We ran DFT (r2SCAN) on Ga3Ag4Y2Si (Amm2) and found that its mean distance from Ga to its 5 nearest neighbours is 2.559 Å.